Q: What does r2SCAN give for Ge3C (P-4m2)?
A: The near-Fermi-level density of states (DOS, window half-width ≈ 0.4 eV) is 0.095 states/eV per atom.

Task: estimate the PBE result for an antimony-for-silicon substitution (10-fold site) in PdCuSi2Ge2 (R3m) (1 in 8).
Answer: near-Fermi-level density of states (DOS, window half-width ≈ 0.4 eV) 0.376 states/eV per atom

Task: estimate the PBEsol result for a zirconium-for-hafnium substitution (site 1 of 2) in Hf2TiIrSi4 (Pm) (25% Zr).
Answer: near-Fermi-level density of states (DOS, window half-width ≈ 0.4 eV) 0.472 states/eV per atom

Task: estimate the optB88-vdW result for NbMoN2 (P3m1).
Answer: near-Fermi-level density of states (DOS, window half-width ≈ 0.4 eV) 0.337 states/eV per atom